First-principles data

rev-vdW-DF2 run on reaction Ni(CH2CHCH2)(Cp)* → Ni(CH2CHCH2)* + (Cp)* on Ni/Si-terminated NiSi(111) precovered with 2.6 H per nm², 1.16 nm² cell (remark: this method missed its lab check on clean surfaces' barriers; the barrier may be too high, as the path starts above the reactants' lowest state; the layer rearranges into a higher form than its reference, and a lower one may exist; the clean surface was searched harder than the layer; DFT didn't follow the whole path; the clean surface's value is doubtful) finished: energy of the transition state less that on the clean surface, both relative to the gas = 0.90 eV
DFT (PBEsol) run on lone Ag adatom on stepped Al(111) at the B step (triangular microfacet) (remark: the same calculation in r2SCAN+rVV10 missed its lab check on barriers) finished: hopping barrier on the upper terrace = 0.053 eV, hopping barrier along the step's foot = 0.468 eV, barrier for descending the step by a hop, from its upper edge = 0.244 eV, Ehrlich-Schwoebel barrier by a hop (descent saddle less terrace saddle) = 0.159 eV, barrier for descending the step by exchange, from its upper edge = 0.041 eV, Ehrlich-Schwoebel barrier by exchange (descent saddle less terrace saddle) = -0.044 eV
DFT (r2SCAN) run on Ta₂N (tantalum heminitride) [P3̄1m, No. 162], substitutional Cr on the Ta site, rich limits set by the pure elements or spontaneous vacancies, ignoring other compounds (remark: not checked against measurements) finished: solution energy (Ta-rich, Cr from bulk Cr) = 1.40 eV, solution energy (N-rich, Cr from bulk Cr) = -0.14 eV
r2SCAN + harmonic transition-state theory run on a Ga dangling bond (backed by three As) near the interface of Al2O3 on In0.5Ga0.5As(110), 1.2 Å into the In0.5Ga0.5As from interface 1, the upper (110) face of In0.5Ga0.5As against Al2O3, total charge +1, reaction: Ga-H + H in a bond of the channel → bare Ga + H2 (remark: one path at one site in one model; the bonds that change differ from those named; only H's modes are counted; no tunnelling; not checked against measurements) finished: kinetic isotope effect on the reverse rate, hydrogen over deuterium (at 125 °C) = 3.2, kinetic isotope effect on the reverse rate, hydrogen over deuterium (at 400 °C) = 2.4